r2SCAN meta-GGA predicts that monoclinic CrSi (chromium monosilicide) (No. 14) (-2% uniaxial deformation along [100]) has a DOS near E$_{F}$ (about ±0.2 eV) of 0.583 states/eV per atom, a strain-induced change in total energy of 5.614 meV/atom and a uniaxial tensile stress (negative in compression) of -7.884 GPa.
HSE06 hybrid DFT gives cubic B1 Hf4 O3 (No. 221) (keeping the Hf$_{4}$BN$_{3}$ lattice) a DOS near E$_{F}$ (about ±0.2 eV) of 0.333 states/eV per atom.
HSE06 hybrid DFT gives trigonal Al1 As1 Ga2 N2 (No. 156) a DOS near E$_{F}$ (about ±0.2 eV) of 0.093 states/eV per atom.
HSE06 hybrid DFT gives tetragonal Nb3 Ru4 Ti1 (No. 139) (keeping the Nb$_{3}$Ru$_{4}$Cu lattice) a DOS near E$_{F}$ (about ±0.2 eV) of 0.854 states/eV per atom.
AM05 predicts that TiNb2Cu (P4mm) has a DOS near E$_{F}$ (about ±0.2 eV) of 0.963 states/eV per atom and a Fermi-surface average of v$_{F}$ of 3.333 10⁵ m/s.
revTPSS predicts that CoFeAl (I4mm) has a DOS near E$_{F}$ (about ±0.2 eV) of 0.625 states/eV per atom, a Fermi-surface average of v$_{F}$ of 3.650 10⁵ m/s, a spin polarization near the Fermi level of -30.57 % and a largest local spin magnetic moment μ$_{spin}$ of 2.264 Bohr magnetons.
r2SCAN meta-GGA gives Y4Sb3S (Pmm2) (+1% biaxial strain in the (100) plane) a DOS near E$_{F}$ (about ±0.2 eV) of 0.348 states/eV per atom, a strain-induced change in total energy of 2.286 meV/atom and an avg. in-plane stress (+ = tension) of 1.292 GPa.
HSE06 hybrid DFT predicts that tetragonal Cd1 Se1 Sn1 Te1 (No. 123) (at p = 3 GPa) has a DOS near E$_{F}$ (about ±0.2 eV) of 0.129 states/eV per atom.
r2SCAN-L gives tetragonal Nb$_{3}$Al (triniobium aluminide) (No. 123) ([110], [001] shear strain component = +1.5%) a DOS near E$_{F}$ (about ±0.2 eV) of 0.674 states/eV per atom.
DFT (PBEsol) predicts that rhombohedral Al1 Ba2 Sn1 (No. 160) (keeping the Ba$_{2}$GaAl lattice) (remark: doubtful) has a DOS near E$_{F}$ (about ±0.2 eV) of 0.845 states/eV per atom and a Fermi-surface average of v$_{F}$ of 3.125 10⁵ m/s.
r2SCAN meta-GGA gives Ti2InGe (P4/mmm) a DOS near E$_{F}$ (about ±0.2 eV) of 0.463 states/eV per atom, a Fermi-surface average of v$_{F}$ of 4.076 10⁵ m/s, a G$_{VRH}$ of 39.08 GPa, an E$_{VRH}$ of 105.3 GPa, a single-crystal elastic constant C11 of 203.0 GPa and a single-crystal elastic constant C12 of 67.04 GPa.
DFT-LDA predicts that tetragonal C2 Ge1 Sn1 Ti2 (No. 119) has a DOS near E$_{F}$ (about ±0.2 eV) of 0.805 states/eV per atom.
r2SCAN meta-GGA gives TiSnS2Se2 (Cm) (-2.4% uniaxial strain along [010]) a DOS near E$_{F}$ (about ±0.2 eV) of 0.178 states/eV per atom.
r2SCAN meta-GGA gives Ni4AuSn (C2/m) (on the lattice of Ni4CuSn) (remark: doubtful: the average over energy may be far from the value at the Fermi level itself, and can even change the other way) a DOS near E$_{F}$ (about ±0.2 eV) of 0.763 states/eV per atom.
HSE06 hybrid DFT predicts that RuCo5 (P-62m) has a DOS near E$_{F}$ (about ±0.2 eV) of 0.413 states/eV per atom, a spin polarization near the Fermi level of -62.87 % and a largest local spin magnetic moment μ$_{spin}$ of 2.061 Bohr magnetons.
r2SCAN meta-GGA gives orthorhombic Mo1 Si2 W3 (No. 42) (-2% uniaxial deformation along [100]) a DOS near E$_{F}$ (about ±0.2 eV) of 0.577 states/eV per atom, a strain-induced change in total energy of 6.574 meV/atom and a uniaxial tensile stress (negative in compression) of -7.166 GPa.